At the DFT-r2SCAN level, interstitial H in amorphous InGaZnO4 (charge -1, as a hydroxyl whose O is bonded to Ga at 1.96 Å, Zn at 2.16 Å, Ga at 2.17 Å, with the next O 1.71 Å from H) (remark: a learned potential made the glass; this method's wavenumbers just missed their lab check) shows a harmonic vibrational frequency of the O-H stretch of 3348 cm^-1, an oxygen–hydrogen bond length of 0.984 angstrom and a Bader charge of H of 0.60 e.